Calculated properties

Calculations on a neutral Si$_{Ti}$ center (11-fold site) in Ti$_5$Ge$_2$Si [Fmmm, orthorhombic] (32-atom simulation cell, with respect to the elemental phases) with DFT-PBEsol yield a formation energy of 1.28 eV.
Calculations on a neutral O$_{i}$ center in NbBaAs [P4/nmm, tetragonal] (24-atom simulation cell, with respect to the elemental phases) with MS-PBEl (remark: doubtful: it includes the strain energy of another functional's geometry) yield a formation energy of -3.70 eV.
With PET-MAD-S 1.6 (machine-learned potential), we obtain for a neutral N vacancy (next to 3 Ta and 3 W) in TaW2CN2 [P3m1] (24-atom cell, from the pure elements) a formation energy of 2.06 eV.
With WC, we obtain for a neutral Ba$_{i}$ center in La$_2$BaO$_4$ [Cmcm, orthorhombic] (28-atom simulation cell, with respect to the elemental phases) (remark: doubtful: it includes the strain energy of another functional's geometry) a formation energy of 4.36 eV.
Calculations on a neutral Zr$_{i}$ center in ZrScBa$_2$O$_6$ [Fm$\bar{3}$m, cubic] (30-atom simulation cell, with respect to the elemental phases) with DFT-r2SCAN yield a formation energy of -4.47 eV.
With r2SCAN+rVV10, we obtain for a neutral S$_{Se}$ center in Mo$_3$S$_5$Se [P3m1, trigonal] (36-atom simulation cell, with respect to the elemental phases) a formation energy of -0.55 eV.
With PET-OMAD-S (machine-learned potential), we obtain for a neutral Vac$_{C}$ center (site 1 of 4) in Ti$_6$Hf$_2$C$_5$ [Cm, monoclinic] (26-atom simulation cell, with respect to the elemental phases) a formation energy of 2.76 eV.
With AM05, we obtain for a neutral Vac$_{Pd}$ center (site 3 of 5) in AgPd$_{14}$Hf [P4/mmm, tetragonal] (32-atom simulation cell, with respect to the elemental phases) (remark: doubtful: it includes the strain energy of another functional's geometry) a formation energy of 1.87 eV.
Calculations on a neutral B$_{S}$ center in Nb$_4$B$_2$SnS [P$\bar{6}$m2, hexagonal] (32-atom simulation cell, with respect to the elemental phases) with PET-OMAD-S (machine-learned potential) yield a formation energy of 2.21 eV.
With DFT-HSE06, we obtain for a neutral Vac$_{Ir}$ center (site 1 of 2) in Ir$_3$Mg [I4/mmm, tetragonal] (Ir-rich environment, 32 atoms per supercell) (remark: doubtful: it includes the strain energy of another functional's geometry) a formation energy of 2.73 eV.
Calculations on a neutral Si$_{Fe}$ center in NiFeCaSi$_2$ [I$\bar{4}$m2, tetragonal] (45-atom simulation cell, with respect to the elemental phases) with DFT (LDA) (remark: doubtful: it includes the strain energy of another functional's geometry) yield a formation energy of 0.59 eV.
Calculations on a neutral La vacancy in La2Rh3Co2B4 [Fmmm] (33-atom cell, from the pure elements) with WC (remark: doubtful: it includes the strain energy of another functional's geometry) yield a formation energy of 3.34 eV.
With PET-OMat-S (machine-learned potential), we obtain for a neutral Vac$_{Y}$ center in ZrSc$_2$YSb$_2$ [I4mm, tetragonal] (30-atom simulation cell, with respect to the elemental phases) a formation energy of 2.50 eV.
With DFT-HSE06, we obtain for a neutral Vac$_{Ge}$ center (site 2 of 2) in Ge$_4$HfSnO$_8$ [P2/m, monoclinic] (42-atom simulation cell, with respect to the elemental phases) a formation energy of 1.40 eV.
Calculations on a neutral Zn vacancy in Hg3ZnS2Se2 [Pmm2] (32-atom cell, from the pure elements) with DFT-r2SCAN yield a formation energy of 3.26 eV.
With DFT-r2SCAN, we obtain for a neutral H$_{i}$ center in Hf$_5$Sb$_3$ [Fmmm, orthorhombic] (Hf-rich environment, 32 atoms per supercell) a formation energy of -0.66 eV.
Calculations on a neutral Vac$_{Ge}$ center (site 1 of 5) in Sn$_2$Ge$_5$Se$_2$Te$_5$ [Cm, monoclinic] (42-atom simulation cell, with respect to the elemental phases) with r2SCAN+SOC (remark: doubtful: it includes the strain energy of another functional's geometry) yield a formation energy of 0.31 eV.
With DFT-PBEsol, we obtain for a neutral Cu$_{i}$ center in MgLi$_2$GeTe$_4$ [I$\bar{4}$, tetragonal] (32-atom simulation cell, with respect to the elemental phases) a formation energy of 0.88 eV.
Calculations on a neutral Ca$_{I}$ center in Ca$_2$KO$_6$I [R3, rhombohedral] (40-atom simulation cell, with respect to the elemental phases) with mBEEF (remark: doubtful: it includes the strain energy of another functional's geometry) yield a formation energy of 3.08 eV.
Calculations on a neutral Vac$_{La}$ center in AgLa$_2$Si$_3$ [P$\bar{6}$m2, hexagonal] (24-atom simulation cell, with respect to the elemental phases) with DFT (LDA) yield a formation energy of 4.73 eV.
Calculations on a neutral Pt$_{Sc}$ center in NiPdPtSc [Pmmm, orthorhombic] (32-atom simulation cell, with respect to the elemental phases) with DFT-PBEsol yield a formation energy of 3.28 eV.
Calculations on a neutral Vac$_{Ag}$ center in InAgYCa [F$\bar{4}$3m, cubic] (32-atom simulation cell, with respect to the elemental phases) with r2SCAN+D3(BJ)-ATM yield a formation energy of 1.04 eV.
Calculations on a neutral Al-on-As antisite (next to 1 Al and 3 Ga) in Ga2Al2N3As [P1] (32-atom cell, from the pure elements) with r2SCAN+SOC (remark: doubtful: it includes the strain energy of another functional's geometry) yield a formation energy of 2.78 eV.
With SevenNet-0 (machine-learned potential), we obtain for a neutral Vac$_{Cl}$ center (5-fold site) in TaRb$_2$SCl$_5$ [I4mm, tetragonal] (36-atom simulation cell, with respect to the elemental phases) a formation energy of 1.52 eV.
With DFT-PBEsol, we obtain for a neutral Zr$_{Ti}$ center (site 1 of 3) in NbTi$_3$ZrN$_5$ [R3m, rhombohedral] (40-atom simulation cell, with respect to the elemental phases) a formation energy of 0.21 eV.
With MACE-MPA-0 (machine-learned potential), we obtain for a neutral Ge$_{Sc}$ center in Sc$_2$La$_3$Ge$_3$ [P6$_3$/mcm, hexagonal] (32-atom simulation cell, with respect to the elemental phases) a formation energy of 0.40 eV.
Calculations on a neutral Co$_{Pt}$ center in PtCoCa$_2$N [P4/mmm, tetragonal] (30-atom simulation cell, with respect to the elemental phases) with DFT-PBEsol yield a formation energy of 2.59 eV.
Calculations on a neutral H interstitial in NaSrTa2O6 [Cmmm] (30-atom cell, from the pure elements) with mBEEF (remark: doubtful: it includes the strain energy of another functional's geometry) yield a formation energy of 2.55 eV.
Calculations on a neutral Vac$_{Mg}$ center in BiMg$_2$O$_4$ [I4$_1$/amd, tetragonal] (28-atom simulation cell, with respect to the elemental phases) with r2SCAN+SOC (remark: doubtful: it includes the strain energy of another functional's geometry) yield a formation energy of 6.97 eV.
With r2SCAN+D3(BJ), we obtain for a neutral Se$_{S}$ center (next to 3 Ta) in TaHf$_2$S$_2$Se$_4$ [P3m1, trigonal] (36-atom simulation cell, with respect to the elemental phases) a formation energy of 0.38 eV.
Calculations on a neutral Vac$_{S}$ center (site 2 of 8) in ordered HfS$_{1.6}$Se$_{0.4}$ [P3m1, trigonal] (45-atom simulation cell, with respect to the elemental phases) with MACE-MPA-0+D3(BJ) (machine-learned potential) yield a formation energy of 3.65 eV.
Calculations on a neutral O$_{i}$ center in ZnCuIrY$_3$Mg$_3$ [P3, trigonal] (27-atom simulation cell, with respect to the elemental phases) with MACE-MPA-0 (machine-learned potential) yield a formation energy of -4.47 eV.